Calculated properties

Calculations on a film with its surfaces parallel to the (110) planes of AgPdSr₂ (thickness ≈ 13 Å) with GAM yield an electron work function of 2.6 eV.